According to r2SCAN, RuPd₇Pt₄ (P3̄m1, trigonal) has a Fermi-level density of states g(EF) in the presence of SOC of 1.48 per eV per atom.
According to r2SCAN, ZrTiCSe (P63mc) has an electric field gradient (EFG) Vzz at zirconium nuclei of 1.95 ×10²¹ V/m², an EFG asymmetry parameter η at the Zr site of 0.00, a size of the Zr NMR quadrupolar coupling CQ of 8.30 MHz, a highest nuclear quadrupole resonance frequency of zirconium of 2.49 MHz, an electric field gradient (EFG) Vzz at titanium nuclei of 0.79 ×10²¹ V/m² and an EFG asymmetry parameter η at the Ti site of 0.00.